Simulation summary

Calculations on the In vacancy in rhombohedral GaInO4Zn (R3m, #160) (ordered approximant, net defect charge -3 e, 1×10²⁶ defects/m³, e-ph scattering omitted) with r²SCAN + T-matrix and Boltzmann transport (remark: this method missed its lab check on dopants that give free carriers; the defect's scattering is probably a little low; the real, disordered material conducts heat much less well; a lower structure may have been missed; this charge state may not be the stable one) yield an avg. phonon-defect relaxation rate 1/τ_def (f = 1 THz) of 3.0 ns⁻¹ and an avg. phonon-defect relaxation rate 1/τ_def (f = 1.5 THz) of 15 ns⁻¹.